{"formula": "Mn4GaAl5", "sg": "No. 12", "xc": "MACE-MPA-0 (machine-learned potential)", "formation energy [eV/atom]": -0.21}
{"formula": "InAl4As2Sb3", "sg": "R3m", "xc": "DFT (LDA)", "remark": "doubtful: it includes the strain energy of another functional's geometry", "formation energy [eV/atom]": -0.19}